Crystal, Space group, Case, Theory, Remark, Formation energy per atom [eV per atom]
Al₃GaSbPAs₂, Imm2, "ordered, space group Imm2, 50% unlike pairs", r2SCAN+D3(BJ), -, -0.5
Ga₂Au₃Sr, P6/mmm, -, r2SCAN, -, -0.5
Hf3TiP4, P-3m1, -, HSE06, doubtful: it includes the strain energy of another functional's geometry, -1.4
WTiNb₂C₄, P3m1, -, HSE06, -, -0.1
SnCa₄SiO₈, Cmmm, -, WC, doubtful: it includes the strain energy of another functional's geometry, -2.7
InZnCsCl₆, P312, -, r2SCAN, -, -1.6
FeWB₂, Pnma, -, mBEEF, doubtful: it includes the strain energy of another functional's geometry, -0.1
CrMoV₂N₄, P6̄m2, -, r2SCAN, -, -0.9
tetragonal perovskite RuSrO₃, I4/mcm, -, r2SCAN, -, -2.0
C14H20AgF12N2O2, P2/c, -, r2SCAN+D4, -, -0.7
Cu₃FeZr₄, P4/mmm, -, r2SCAN, -, -0.1
Pt5S2Se4Te4, P3m1, -, r2SCAN+D3(BJ), -, -0.4